Computed values

## CrFeO$_{6}$Te (#102)
Boltzmann equation in r2SCAN+U results
wave-like tunneling fraction of the lattice thermal conductivity at room temperature from the Boltzmann transport equation with r2SCAN+U: 1.35 %
mean relative phonon linewidth at room temperature (r2SCAN+U): 0.8 %

## Co$_{3}$F$_{12}$Na$_{5}$ (#189)
Boltzmann equation in r2SCAN+U results
wave-like tunneling fraction of the lattice thermal conductivity at room temperature from the Boltzmann transport equation with r2SCAN+U: 30.38 %
mean relative phonon linewidth at room temperature (r2SCAN+U): 6.1 %

## BaCu2O2 (I41/amd)
Boltzmann equation in r2SCAN+U results
wave-like tunneling fraction of the lattice thermal conductivity at room temperature from the Boltzmann transport equation with r2SCAN+U: 10.89 %
lattice thermal conductivity anisotropy κ$_{max}$/κ$_{min}$ at room temperature (r2SCAN+U, BTE): 1.30
lattice thermal conductivity along the least conductive direction at room temperature (BTE, r2SCAN+U): 2.23 W/m-K
average phonon linewidth-to-frequency ratio at room temperature from the Boltzmann transport equation with r2SCAN+U: 4.30 %
average κ$_{lat}$ (r2SCAN+U, 300 K): 2.70 W/m-K

## CaVO2 (R-3m)
Boltzmann equation in r2SCAN+U results
wave-like tunneling fraction of the lattice thermal conductivity at room temperature from the Boltzmann transport equation with r2SCAN+U: 0.38 %
average phonon linewidth-to-frequency ratio at room temperature from the Boltzmann transport equation with r2SCAN+U: 0.69 %

## Li11FeW7O28 (Cm)
Boltzmann equation in r2SCAN+U results
wave-like tunneling fraction of the lattice thermal conductivity at room temperature from the Boltzmann transport equation with r2SCAN+U: 32.70 %
average phonon linewidth-to-frequency ratio at room temperature from the Boltzmann transport equation with r2SCAN+U: 3.97 %

## MgO$_{10}$V$_{5}$ (#1)
Boltzmann equation in r2SCAN+U results
wave-like tunneling fraction of the lattice thermal conductivity at room temperature from the Boltzmann transport equation with r2SCAN+U: 19.51 %
average phonon linewidth-to-frequency ratio at room temperature from the Boltzmann transport equation with r2SCAN+U: 4.17 %

## heterosite FeO$_{4}$P
Boltzmann equation in r2SCAN+U results
wave-like tunneling fraction of the lattice thermal conductivity at room temperature from the Boltzmann transport equation with r2SCAN+U: 3.54 %
mean relative phonon linewidth at room temperature (r2SCAN+U): 1.7 %

## Co$_{2}$FeO$_{4}$ (#74)
Boltzmann equation in r2SCAN+U results
wave-like tunneling fraction of the lattice thermal conductivity at room temperature from the Boltzmann transport equation with r2SCAN+U: 0.96 %
average phonon linewidth-to-frequency ratio at room temperature from the Boltzmann transport equation with r2SCAN+U: 0.91 %